Calculated properties

compound, case, functional, remark, result
bare Nb(110), "etch step CH3F(g) → CH3 (on 3 Nb) + F (on 3 Nb) (CH3F breaking its C-F bond), 1.23 nm² cell", r2SCAN+rVV10, -, "q_Bader(C, reacting atom) at the TS 0.16 e; q_Bader(F, reacting atom) at the TS -0.73 e"
otherwise H-terminated C(110) diamond surface, "reaction NH2* → NH* + H* (decomposition of an adsorbed fragment; the group's H moves to a surface C atom that is bonded to its site) at two bonded surface atoms (C-NH2 and bare C), cell area 1.07 nm²", r2SCAN+rVV10, charges from the smooth valence density, Bader partial charge q of the C reaction center in the transition state -0.10 e; Bader partial charge q of the N reaction center in the transition state -0.88 e; Bader partial charge q of the H reaction center in the transition state 0.18 e